Calculated properties

Cr$_{2}$Rh$_{3}$ in I4/mmm | MACE-MPA-0 (machine-learned potential) | lowest optical phonon at the zone centre (negative if imaginary): 94.33 cm⁻¹
hexagonal-diamond germanium | LDA | lowest optical phonon at the zone centre (negative if imaginary): 47.57 cm⁻¹
CdHgSTe in R3m | PET-OMat-S (machine-learned potential) | lowest optical phonon at the zone centre (negative if imaginary): 14.96 cm⁻¹
S$_{4}$SiZn$_{2}$ in I-42d | SevenNet-0 (machine-learned potential) | lowest optical phonon at the zone centre (negative if imaginary): 59.05 cm⁻¹
Ta4CoNi3Si4 in Pmm2 | PBEsol | lowest optical phonon at the zone centre (negative if imaginary): 45.19 cm⁻¹
Sn3WN6 in Cmc21 | PET-OMAD-S (machine-learned potential) | lowest optical phonon at the zone centre (negative if imaginary): 55.71 cm⁻¹
Au$_{5}$In in R32 | PET-OMat-S (machine-learned potential) | lowest optical phonon at the zone centre (negative if imaginary): 46.13 cm⁻¹
Mo4Al in I4/m | HSE06 | lowest optical phonon at the zone centre (negative if imaginary): 188.6 cm⁻¹